DFT results

crystal & case & theory & remark & result \\
\hline
Cu(111) + 13.7 Cl/nm² (adsorbed on the bare surface) & reaction 1/2 Cl2(g) → Cl(surface), cell area 0.66 nm² & rev-vdW-DF2//r2SCAN+rVV10 & r2SCAN+rVV10 missed its lab check; a rebuilt layer, which a real surface needn't reach & average ΔE of reaction over the coverage range from zero to the present coverage -1.40 eV; coverage-averaged reaction energy, 9.1 nm⁻² → this coverage -1.01 eV \\
HfO$_{2}$(-111) in the monoclinic phase, hydroxylated, with 2.3 atop and 2.3 bridge-site OH per nm² and 4.6 OH per nm² exchanged for Cl & reaction OH(surface) + 1/2 Cl2(g) → Cl(surface) + 1/2 O2(g) + 1/2 H2(g), cell area 1.31 nm² & r2SCAN+rVV10 & not checked against measurements & average ΔE of reaction over the coverage range from zero to the present coverage 1.23 eV \\
initially bare Mo(100), after adsorbing 7.6 S per nm² & reaction 1/2 S2(g) → S(surface), 0.79 nm² cell & RPBE//r2SCAN+rVV10 & r2SCAN+rVV10 missed its lab check; r2SCAN+rVV10's magnetism here may be an artefact & average ΔE of reaction over the coverage range from zero to the present coverage -3.16 eV; coverage-averaged reaction energy, 5.1 nm⁻² → this coverage -1.99 eV \\
initially bare (10-10)-oriented AlN after a surface uptake of 2.2 × 10¹⁴ HCl/cm² & reaction HCl(g) → HCl(surface, split or whole), cell area 0.93 nm² & r2SCAN+rVV10 & not checked against measurements & average ΔE of reaction over the coverage range from zero to the present coverage -3.71 eV; coverage-averaged reaction energy, 1.1 nm⁻² → this coverage -3.93 eV \\
Si(110) with a full top-site H termination (one H per top Si atom) after adsorbing 1.6 H per nm² & reaction H(g) → H(surface), cell area 1.25 nm² & rev-vdW-DF2//r2SCAN+rVV10 & r2SCAN+rVV10 missed its lab check on metals; a rebuilt layer, which a real surface needn't reach & average ΔE of reaction over the coverage range from zero to the present coverage -2.22 eV \\
rearranged form of amorphous SiO2 with OH, after replacing 2.8 OH per nm² by Cl & reaction OH(surface) + HCl(g) → Cl(surface) + H2O(g), 1.45 nm² cell & HSE06//r2SCAN+rVV10 & not checked against measurements; a rebuilt layer, which a real surface needn't reach; one patch of a glass that a learned potential made & average ΔE of reaction over the coverage range from zero to the present coverage 0.20 eV; coverage-averaged reaction energy, 1.4 nm⁻² → this coverage 0.23 eV \\
Ir(111) + 7.9 N/nm² (adsorbed on the bare surface) & reaction 1/2 N2(g) → N(surface), cell area 0.76 nm² & RPBE//r2SCAN+rVV10 & r2SCAN+rVV10 missed its lab check & average ΔE of reaction over the coverage range from zero to the present coverage 0.59 eV; coverage-averaged reaction energy, 5.2 nm⁻² → this coverage 1.18 eV \\
clean (101) surface of anatase TiO$_{2}$ with 1.7 O nm⁻² exchanged for F at a ratio of 2 F per O & reaction O(surface) + 2 HF(g) → 2 F(surface) + H2O(g), cell area 1.16 nm² & rev-vdW-DF2//r2SCAN+rVV10 & not checked against measurements & average ΔE of reaction over the coverage range from zero to the present coverage -1.32 eV; coverage-averaged reaction energy, 0.9 nm⁻² → this coverage -1.34 eV \\
initially bare bixbyite In2O3(111), after adsorbing 5.1 HF per nm² & reaction HF(g) → HF(surface, split or whole), 1.78 nm² cell & rev-vdW-DF2//r2SCAN+rVV10 & not checked against measurements; a rebuilt layer, which a real surface needn't reach & average ΔE of reaction over the coverage range from zero to the present coverage -1.29 eV; coverage-averaged reaction energy, 3.4 nm⁻² → this coverage -1.04 eV \\
initially bare wurtzite ZnO(10-10) with 4.5 O per 100 Å² replaced by S & reaction O(surface) + H2S(g) → S(surface) + H2O(g), cell area 1.34 nm² & RPBE//r2SCAN+rVV10 & not checked against measurements & average ΔE of reaction over the coverage range from zero to the present coverage -0.94 eV; coverage-averaged reaction energy, 3.0 nm⁻² → this coverage -0.63 eV \\
initially bare Al(111), after adsorbing 7.3 Br per nm² & reaction HBr(g) → Br(surface) + 1/2 H2(g), 0.83 nm² cell & RPBE//r2SCAN+rVV10 & r2SCAN+rVV10 missed its lab check; a rebuilt layer, which a real surface needn't reach & average ΔE of reaction over the coverage range from zero to the present coverage -0.98 eV \\
fluorinated α-Al2O3(0001), with 15.3 bridging F per nm², after replacing 0.7 O per nm² by 2 F each & reaction O(surface) + F2(g) → 2 F(surface) + 1/2 O2(g), 1.37 nm² cell & RPBE//r2SCAN+rVV10 & not checked against measurements; a rebuilt layer, which a real surface needn't reach & average ΔE of reaction over the coverage range from zero to the present coverage -3.28 eV \\